Cs3U3NpS8 (R-3m, no. 166) by r2SCAN+rVV10 => Fermi-level density of states g(EF) in the presence of SOC 0.27 per eV per atom
La8Rh3Ir2 (C2/m, no. 12) by r2SCAN => Fermi-level density of states g(EF) in the presence of SOC 0.70 per eV per atom, cohesive energy with SOC 5.24 eV/atom
MgTiIr4Zn2 (P4/mmm, no. 123) by r2SCAN => Fermi-level density of states g(EF) in the presence of SOC 0.34 per eV per atom, cohesive energy with SOC 4.88 eV/atom
PuZrN2Te (P2_1/m, no. 11) by r2SCAN => Fermi-level density of states g(EF) in the presence of SOC 0.14 per eV per atom
Sr2Pt2Ge (C2/c, no. 15) by r2SCAN => Fermi-level density of states g(EF) in the presence of SOC 0.43 per eV per atom
HfFeB3 (Cmcm, no. 63) by r2SCAN => Fermi-level density of states g(EF) in the presence of SOC 0.20 per eV per atom, cohesive energy with SOC 6.49 eV/atom
Sc5Cu4Au (P4/mmm, no. 123) by r2SCAN => Fermi-level density of states g(EF) in the presence of SOC 0.62 per eV per atom
Sc4AuGa3 (P4/mmm, no. 123) by r2SCAN => Fermi-level density of states g(EF) in the presence of SOC 0.52 per eV per atom
Sn6PTe3Se2 (C2/m, no. 12) by r2SCAN+rVV10 => Fermi-level density of states g(EF) in the presence of SOC 0.32 per eV per atom
Sc2TaB6 (P6/mmm, no. 191) by r2SCAN => Fermi-level density of states g(EF) in the presence of SOC 0.17 per eV per atom, cohesive energy with SOC 6.81 eV/atom
Y3Mn2Sn7 (Cmmm, no. 65) by r2SCAN => Fermi-level density of states g(EF) in the presence of SOC 0.55 per eV per atom
W2MoCoB3 (Cmcm, no. 63) by r2SCAN => Fermi-level density of states g(EF) in the presence of SOC 0.41 per eV per atom
BaIrGe2 (Cmcm, no. 63) by r2SCAN => Fermi-level density of states g(EF) in the presence of SOC 0.41 per eV per atom
ZrTeS (R3m, no. 160) by r2SCAN+rVV10 => Fermi-level density of states g(EF) in the presence of SOC 0.12 per eV per atom
LaMgPd4Sn2 (R-3m, no. 166) by r2SCAN => Fermi-level density of states g(EF) in the presence of SOC 0.50 per eV per atom
Gd2Rh2Pb (Cmmm, no. 65) by r2SCAN => Fermi-level density of states g(EF) in the presence of SOC 0.64 per eV per atom
BaSrCuTe3 (Cmcm) by r2SCAN+rVV10 => Fermi-level density of states g(EF) in the presence of SOC 0.48 per eV per atom
NiPt3Zn (C2/m) by r2SCAN => Fermi-level density of states g(EF) in the presence of SOC 0.72 per eV per atom, cohesive energy with SOC 4.53 eV/atom
Rh5Pt7 (P-1, no. 2) by r2SCAN => Fermi-level density of states g(EF) in the presence of SOC 1.50 per eV per atom, cohesive energy with SOC 5.22 eV/atom
CaGaIrO6 (P-31c, no. 163) by r2SCAN => Fermi-level density of states g(EF) in the presence of SOC 0.34 per eV per atom
Y2Au4GaAl3 (P-4m2, no. 115) by r2SCAN => Fermi-level density of states g(EF) in the presence of SOC 0.39 per eV per atom
Fe3Pt (R-3m, no. 166) by r2SCAN => Fermi-level density of states g(EF) in the presence of SOC 0.53 per eV per atom, cohesive energy with SOC 4.89 eV/atom
CdMnPtO6 (P-31c) by r2SCAN => Fermi-level density of states g(EF) in the presence of SOC 0.41 per eV per atom
BaAu5In (I-4m2, no. 119) by r2SCAN => Fermi-level density of states g(EF) in the presence of SOC 0.24 per eV per atom